formula & symmetry & case & method & remark & top zone-centre optical mode [1/cm] \\
\hline
In6Al2N5As3 & Cm & - & PET-OMat-S (machine-learned potential) & without LO-TO splitting & 634 \\
tetragonal ZrNbAs & I4/mmm & - & HSE06 & without LO-TO splitting & 289 \\
CuIn2AsSe2 & I-4m2 & -1.5% biaxial strain in the (001) plane & MACE-MPA-0 (machine-learned potential) & without LO-TO splitting & 217 \\
orthorhombic copper germanium sulfide & Imm2 & - & HSEsol & without LO-TO splitting & 432 \\
cubic Zn$_2$Si & Fm$\bar{3}$m & +1% (001) biaxial strain & PBEsol & without LO-TO splitting & 250 \\
tetragonal HfIrRhSn & I$\bar{4}$m2 & - & PBEsol & without LO-TO splitting & 194 \\
tetragonal ScAuAg & I4mm & +1% axial strain in the [110] direction & r2SCAN & without LO-TO splitting & 218 \\
monoclinic Pb$_2$CdS$_2$Se & Cm & +3% (001) biaxial strain & r2SCAN & without LO-TO splitting & 255 \\
cubic IrRhZnAl & F$\bar{4}$3m & - & HSEsol+SOC & without LO-TO splitting & 321 \\
tetragonal Ag$_2$CuAl & P4mm & - & PET-MAD-S 1.6 (machine-learned potential) & doubtful: it relaxed to a cell whose proportions differ from the given one's by over 8%; without LO-TO splitting & 265 \\
orthorhombic ReRh$_2$ & Cmcm & at 2.5 GPa & PBEsol & without LO-TO splitting & 268 \\
rhombohedral InGa$_3$P$_3$As & R3m & keeping the InGa$_3$P$_3$Sb lattice & PET-OMAD-S (machine-learned potential) & without LO-TO splitting & 333 \\
trigonal Li$_3$TbBi$_2$ & P$\bar{3}$m1 & - & r2SCAN & without LO-TO splitting & 367 \\
trigonal ZrPt$_2$Se$_6$ & P$\bar{3}$m1 & at 8 GPa & rVV10 & without LO-TO splitting & 263 \\
hexagonal close-packed ruthenium & - & - & PET-MAD-S 1.6 (machine-learned potential) & without LO-TO splitting & 225 \\
orthorhombic InHfF$_5$ & Imm2 & keeping the InTiF$_5$ lattice & r2SCAN & without LO-TO splitting & 699 \\